DFT results

DFT-r2SCAN gives La₃Sn (Pm3̄m) a saturation magnetic polarisation J_s of 0.074 T and a Fermi-level spin polarization of -8 %. DFT-r2SCAN predicts that AmSiF₇ (P2₁) has a saturation magnetic polarisation J_s of 0.59 T.